{"compound": "HfO2:Bi (Pca2₁, 12.5% cation-site substitution, 3.12% of O sites vacant for charge balance)", "system": "σ = 0, Hf28Bi4O62 SQS (one configuration), monodomain, direction 1 = longest axis, direction 3 = +P defined from the fluorite structure", "method": "PBEsol", "remark": "not checked against measurements", "elastic constant C44 [GPa]": 78, "elastic constant C55 [GPa]": 49, "elastic constant C66 [GPa]": 98}
{"compound": "pristine ruthenium (0001) substrate", "system": "N atom (bonded to 3 C, and to Ru of the surface) of intact adsorbed NEt3, at a coverage of 0.99/nm²", "method": "PBEsol ΔSCF on r2SCAN+rVV10 geometries", "remark": "not checked against measurements", "core-level N 1s binding-energy shift (relative to N bonded to 3 C in gaseous NEt3, after adding the adsorbate-free surface's work function) [eV]": 0.80}